When the (010) surface of In2AlAs3 (Cc) (19.2 Å film) is calculated with PBE, the CBM depth below vacuum is 4.32 eV. We ran PBEsol on rhombohedral ordered InP₀.₂As₀.₆Sb₀.₂ (112̄0) (R3m) (8.7 Å film) and found that its CBM depth below vacuum is 4.03 eV. When tetragonal ordered In₀.₅Ga₀.₅N (110) (I4̄2d) (6.8 Å film) is calculated with PBE0@PBE, the CBM depth below vacuum is 4.33 eV. When a sheet of Hf3ZrSe8 (P2/m) (1 layer) is calculated with optB88-vdW, the CBM depth below vacuum is 5.24 eV. When chalcopyrite silver indium telluride (110) (4.5 Å film) is calculated with PBE, the CBM depth below vacuum is 3.91 eV. When a sheet of alpha-PbO (P4/nmm) (3 layers) is calculated with PW91, the CBM depth below vacuum is 2.49 eV. We ran LDA on the (11-20) surface of KInS2 (R-3m) (5.8 Å film) and found that its CBM depth below vacuum is 3.16 eV. We ran PBE+D3(BJ) on a 2D sheet of rhombohedral BiSbSe₃ (R3m) (2 layers) (remark: doubtful) and found that its CBM depth below vacuum is 5.04 eV. We ran PBE on the (11-20) surface of InBAs2 (P3m1) (7.5 Å film) and found that its CBM depth below vacuum is 4.09 eV. We ran HSE06 on trigonal Ga₂AlN₃ (112̄0) (P3m1) (8.0 Å film) and found that its CBM depth below vacuum is 3.57 eV. We ran r2SCAN+D3(BJ) on a 2D sheet of orthorhombic antimony selenide (Pnma) (1 layer) and found that its CBM depth below vacuum is 4.29 eV. In experiments on Sb2Se3 (Pnma), the electron affinity is 4.15 eV. We ran LDA on trigonal In₂AlP₂As (112̄0) (P3m1) (8.3 Å film) and found that its CBM depth below vacuum is 4.22 eV. We ran PBE+D3(BJ) on a 2D sheet of rhombohedral BiSbSTe₂ (R3m) (1 layer) (remark: doubtful) and found that its CBM depth below vacuum is 4.83 eV. We ran MS2 on a neutral Te-site vacancy (V_Te) (3-fold site) in a sheet of Sb₂SSeTe (20-atom cell) (remark: doubtful) and found that its CBM depth below vacuum is 4.56 eV. When cubic zinc telluride (110) (13.1 Å film) is calculated with PBE, the CBM depth below vacuum is 3.65 eV. Experiment gives ZnTe (F-43m) an electron affinity of 3.5 eV (approximate value). When a 2D sheet of BiSc₂SbTe₆ is calculated with HSE06 (remark: doubtful), the CBM depth below vacuum is 4.11 eV.